DFT results

Task: estimate the PBEsol result for CdHgZn$_{2}$S$_{4}$ [P3m1, no. 156].
Answer: Debye characteristic temperature from elastic data 242.9 K

Task: estimate the vdW-DF3-opt2 result for Al$_{2}$NP [P-4m2, no. 115].
Answer: Debye characteristic temperature from elastic data 649.7 K

Q: What does PBEsol give for NaLaBi$_{2}$O$_{6}$ [R3, no. 146]?
A: The Debye characteristic temperature from elastic data is 314.2 K.

Task: estimate the PBEsol result for LaCuPdIn [R3m, no. 160].
Answer: Debye characteristic temperature from elastic data 224.6 K

Q: What does HSE12+SOC give for BaMgSe2 [P63/mmc]?
A: The Debye characteristic temperature from elastic data is 243.1 K.

Task: estimate the PBEsol result for PtPdGeSi [Pmn21].
Answer: Debye characteristic temperature from elastic data 324.4 K

Task: estimate the HSE06 result for ZrRhPdAu [Pmmm, no. 47].
Answer: Debye characteristic temperature from elastic data 353.3 K

Task: estimate the LDA result for Sr2AuAs [R3m].
Answer: Debye characteristic temperature from elastic data 174.6 K

Q: What does PBEsol give for GeSi7C2 [R3m]?
A: The Debye characteristic temperature from elastic data is 572.2 K.

Task: estimate the PBEsol result for hafnium zirconate [Pmn2$_{1}$, no. 31].
Answer: Debye characteristic temperature from elastic data 521.0 K

Q: What does MACE-MPA-0 (machine-learned potential) give for Cu$_{2}$FeBr$_{4}$ [I-42m, no. 121]?
A: The Debye characteristic temperature from elastic data is 158.9 K.

Task: estimate the PBEsol result for WRu2Cu [Cmcm].
Answer: Debye characteristic temperature from elastic data 382.9 K

Q: What does PBEsol give for ZrZnGa$_{2}$ [P4/mmm, no. 123]?
A: The Debye characteristic temperature from elastic data is 402.1 K.

Q: What does PBEsol give for Y$_{4}$ZrTa$_{3}$As$_{4}$ [C2/m, no. 12]?
A: The Debye characteristic temperature from elastic data is 320.9 K.

Task: estimate the HSE06 result for NbNiSi [Imma, no. 74].
Answer: Debye characteristic temperature from elastic data 606.0 K

Task: estimate the PBEsol result for Ag$_{2}$PbTe$_{3}$ [Imm2, no. 44].
Answer: Debye characteristic temperature from elastic data 127.0 K